Calculated properties

Crystal  Symmetry  Case  Functional  Remark  Result
Ga3In2P5  Imm2, No. 44  (100)-oriented surface, 6.0 Å slab  PBE+D3(BJ)  doubtful: it includes the strain energy of another functional's geometry  surface energy 0.94 J/m2
gray arsenic  R-3m, No. 166  (11-20)-oriented surface, 17.1 Å slab  PBE  -  surface energy 0.68 J/m2
Al7Ni  P-1, No. 2  point defect V_Ni[0], 32-atom supercell, Al-rich conditions  PBE  doubtful: it includes the strain energy of another functional's geometry  defect formation enthalpy ΔH_f 0.67 eV
TiZrSn2O6  I4mm, No. 107  -  PBEsol  doubtful  average electron effective mass 0.32 m₀